Cu2GeNi (Pmmn, no. 59); r2SCAN+rVV10; shear modulus 56 GPa; E 152 GPa
Au2O6Zn3 (Cccm, no. 66); the study of doping limits (r2SCAN, against HSE06's band edges); p-type doping limit relative to the valence band maximum 1.29 eV; n-type doping limit below the conduction band minimum 0.13 eV